{"formula": "MoGeSi", "sg": "I4mm, no. 107", "xc": "hybrid DFT (HSE06)", "density of states within about 0.2 eV of the Fermi level [states/eV per atom]": 0.054, "shear modulus (Hill average) [GPa]": 181.1, "Young's modulus (Hill average) [GPa]": 420.6, "Poisson's ratio (Hill average)": 0.161, "longitudinal speed of sound in a polycrystal [km/s]": 7.601, "transverse speed of sound in a polycrystal [km/s]": 4.831}
{"formula": "Ta5Ni", "sg": "P2/m", "xc": "MACE-MPA-0 (machine-learned potential)", "highest zone-centre vibration of the computed cell [cm⁻¹]": 144.5}